PBEsol on r2SCAN+rVV10 geometries predicts that perovskite-structured CaTiO3 ((110) film clamped to the lattice of SrRuO3, space group Pna21, pseudocubic axes a ≤ b) (remark: not checked against measurements) has a mean Z*aa(Ca) of 2.44 e, an average Ca Born charge Z* parallel to b of 2.44 e, a mean Ca Born charge Z* parallel to the c axis of 2.47 e, a mean Z*aa(Ti) of 6.78 e, an average Ti Born charge Z* parallel to b of 6.78 e and a mean Ti Born charge Z* parallel to the c axis of 6.03 e.